Calculated properties

crystal, symmetry, case, functional, computed energy gap [eV], experiment
gallium sesquitelluride (Ga2Te3), Cc, start: r²SCAN, GW (G0W0 from r²SCAN), 1.60, "Ga2Te3 (sphalerite type, F-43m): band gap 1.1 eV"